With HSE06-D3(BJ) on r²SCAN+rVV10 geometries, we obtain for a parallel bilayer of GaSe-type AlS on GaS in AbbA AbbA stacking (stacking order: bottom → top, anions: uppercase, in-plane lattices: strained to match) (remark: not checked against measurements; sensitive to the layer spacing, which this method didn't relax) a sliding energy measured from the AbbA BccB registry of 83.58 meV per unit cell.
Calculations on a bilayer of GaSe-type Ga2SeTe (Se-Ga-Ga-Te from the bottom) on GaSe-type Ga2SeTe (Te-Ga-Ga-Se from the bottom) midway between AbbA BccB and AbbA CaaC stacking (stacking order: bottom → top, anions: uppercase) with DFT (LDA) (remark: not checked against measurements) yield a sliding energy measured from the AbbA BccB registry of 19.97 meV per unit cell and an interlayer distance between facing atomic planes of 3.167 Å.